With ωB97X-D3(BJ), we obtain for the abstraction reaction MoI4 + SiCl3 → MoI3 + SiCl3I in the gas phase a reaction entropy at 298 K and 1 bar of 8.3 J/(mol K) and a zero-point contribution to the reaction enthalpy of 1.7 kJ/mol. Calculations on the reaction NiCl2 + HN(CH3)2 → Ni(N(CH3)2)Cl + HCl in the gas phase with ωB97X-D3(BJ) yield a reaction entropy at 298 K and 1 bar of -2.8 J/(mol K) and a zero-point contribution to the reaction enthalpy of -14.8 kJ/mol. Calculations on the gas-phase ligand-exchange reaction PtHCl(CO)2 + AlH3 → PtH2(CO)2 + AlH2Cl with ωB97X-D3(BJ) yield a reaction entropy at 298 K and 1 bar of 10.9 J/(mol K) and a zero-point contribution to the reaction enthalpy of 4.4 kJ/mol. With ωB97X-D3(BJ), we obtain for the gas-phase ligand exchange Rh(hfac)(CO)2 + SiH3N(CH3)2 → Rh(N(CH3)2)(CO)2 + SiH3OC(CF3)(CHC(CF3)(O)) (hfac: hexafluoroacetylacetonate) a reaction entropy at 298 K and 1 bar of 25.8 J/(mol K) and a zero-point contribution to the reaction enthalpy of -1.5 kJ/mol. With ωB97X-D3(BJ), we obtain for the gas-phase reaction MoCp2 + C6H5OH → MoH(OC6H5)Cp2 (second reactant: a molecular model of a phenolic hydroxyl; surface modeled: an oxidised carbon mask, or a resist) a reaction entropy at 298 K and 1 bar of -200.3 J/(mol K) and a zero-point contribution to the reaction enthalpy of 6.4 kJ/mol. With ωB97X-D3(BJ), we obtain for the gas-phase ligand-exchange reaction Ga(C2H5)3 + In(CH3)3 → Ga(C2H5)2(CH3) + In(C2H5)(CH3)2 a reaction entropy at 298 K and 1 bar of 13.1 J/(mol K) and a zero-point contribution to the reaction enthalpy of 0.5 kJ/mol. With ωB97X-D3(BJ), we obtain for the gas-phase ligand exchange Ti(N(CH3)2)2Cl2 + Si2H6 → TiH(N(CH3)2)Cl2 + CH3N(CH3)SiH2SiH3 a reaction entropy at 298 K and 1 bar of 31.3 J/(mol K) and a zero-point contribution to the reaction enthalpy of -0.5 kJ/mol. Calculations on the gas-phase oxidative addition Ir(EtCp)(CO) + CH3CH2I → Ir(C2H5)(EtCp)I(CO) with ωB97X-D3(BJ) yield a reaction entropy at 298 K and 1 bar of -206.6 J/(mol K) and a zero-point contribution to the reaction enthalpy of 7.6 kJ/mol. Calculations on the gas-phase ligand exchange SiH(N(CH3)2)3 + Al(CH3)3 → SiH(CH3)(N(CH3)2)2 + Al(N(CH3)2)(CH3)2 with ωB97X-D3(BJ) yield a reaction entropy at 298 K and 1 bar of 7.6 J/(mol K) and a zero-point contribution to the reaction enthalpy of 4.4 kJ/mol. With ωB97X-D3(BJ), we obtain for the gas-phase reaction of Rh(hfac)(CO)2 with HI giving RhI(CO)2 and hexafluoroacetylacetone (enol form) (Hhfac: hexafluoroacetylacetone (enol), hfac: hexafluoroacetylacetonate) a reaction entropy at 298 K and 1 bar of 55.9 J/(mol K) and a zero-point contribution to the reaction enthalpy of 12.4 kJ/mol. Calculations on the gas-phase silylation reaction SiH2I2 + SiHCl3 → SiHI2SiCl3 + H2 with ωB97X-D3(BJ) yield a reaction entropy at 298 K and 1 bar of -45.5 J/(mol K) and a zero-point contribution to the reaction enthalpy of -15.3 kJ/mol. With ωB97X-D3(BJ), we obtain for the gas-phase silylation reaction RuCl4 + Si2Cl6 → Ru(SiCl3)Cl3 + SiCl4 (remark: a ground state's spin is unsure) a reaction entropy at 298 K and 1 bar of -10.7 J/(mol K) and a zero-point contribution to the reaction enthalpy of 2.0 kJ/mol. Calculations on the gas-phase ligand-exchange reaction W(CH3)6 + BH3 → WH(CH3)5 + BH2CH3 with ωB97X-D3(BJ) yield a reaction entropy at 298 K and 1 bar of 39.2 J/(mol K) and a zero-point contribution to the reaction enthalpy of 1.4 kJ/mol. With ωB97X-D3(BJ), we obtain for the abstraction reaction (EtCp)Ir(CO)2 + OH -> Ir(cyclo[C(CHCH3)CHCHCHCH])(CO)2 + H2O (gas phase) a reaction entropy at 298 K and 1 bar of 21.0 J/(mol K) and a zero-point contribution to the reaction enthalpy of -4.2 kJ/mol. With ωB97X-D3(BJ), we obtain for the gas-phase ligand-exchange reaction Co(acac)2 + BCl3 → Co(acac)Cl + BCl2OC(CH3)(CHC(CH3)(O)) (acac: acetylacetonate) a reaction entropy at 298 K and 1 bar of 12.8 J/(mol K) and a zero-point contribution to the reaction enthalpy of 4.7 kJ/mol. With ωB97X-D3(BJ), we obtain for the Sn(CH2)(CH3)3 + HCl abstraction channel of the gas-phase Cl + Sn(CH3)4 reaction a reaction entropy at 298 K and 1 bar of 56.0 J/(mol K) and a zero-point contribution to the reaction enthalpy of -18.5 kJ/mol. With ωB97X-D3(BJ), we obtain for the gas-phase ligand exchange WOF4 + SiH2Cl2 → WH(O)F3 + SiHCl2F a reaction entropy at 298 K and 1 bar of 19.8 J/(mol K) and a zero-point contribution to the reaction enthalpy of 0.5 kJ/mol. With ωB97X-D3(BJ), we obtain for the gas-phase reaction TaBr5 + CH3SH → Ta(CH3S)Br4 + HBr a reaction entropy at 298 K and 1 bar of -13.4 J/(mol K) and a zero-point contribution to the reaction enthalpy of -3.2 kJ/mol. Calculations on the gas-phase reaction MoCl5 + HBr → MoBrCl4 + HCl with ωB97X-D3(BJ) yield a reaction entropy at 298 K and 1 bar of 4.7 J/(mol K) and a zero-point contribution to the reaction enthalpy of 0.6 kJ/mol. With ωB97X-D3(BJ), we obtain for the gas-phase ligand-exchange reaction Hf(CH3)F3 + Al(CH3)3 → Hf(CH3)2F2 + Al(CH3)2F a reaction entropy at 298 K and 1 bar of 19.6 J/(mol K) and a zero-point contribution to the reaction enthalpy of -1.9 kJ/mol. With ωB97X-D3(BJ), we obtain for the gas-phase ligand-exchange reaction Zr(CH3)Cl3 + Al(CH3)3 → Zr(CH3)2Cl2 + Al(CH3)2Cl a reaction entropy at 298 K and 1 bar of 18.5 J/(mol K) and a zero-point contribution to the reaction enthalpy of -2.6 kJ/mol. Calculations on the gas-phase oxidative addition Ir(acac)(cod) + CH4 → IrH(acac)(CH3)(cod) (acac: acetylacetonate, cod: 1,5-cyclooctadiene) with ωB97X-D3(BJ) (remark: a species has a lower, rearranged form) yield a reaction entropy at 298 K and 1 bar of -140.8 J/(mol K) and a zero-point contribution to the reaction enthalpy of 6.6 kJ/mol. With ωB97X-D3(BJ), we obtain for the gas-phase ligand exchange Ir(Me-amd)(CO)2 + AlH3 → IrH(CO)2 + AlH2(Me-amd) (Me-amd: N,N'-dimethylacetamidinate) a reaction entropy at 298 K and 1 bar of 29.6 J/(mol K) and a zero-point contribution to the reaction enthalpy of 6.2 kJ/mol. With ωB97X-D3(BJ), we obtain for the gas-phase protolysis Rh(Me-amd)(CO)2 + PH3 → Rh(PH2)(CO)2 + HMe-amd (HMe-amd: N,N'-dimethylacetamidine, Me-amd: N,N'-dimethylacetamidinate) a reaction entropy at 298 K and 1 bar of 47.3 J/(mol K) and a zero-point contribution to the reaction enthalpy of 8.1 kJ/mol.